Crystal & Space group & Theory & Average distance from In to its 4 nearest neighbors [Å] & Average distance from Ga to its 4 nearest neighbors [Å] \\
\hline
InGaAl2P3Sb & Cm & HSE06 & 2.611 & 2.456 \\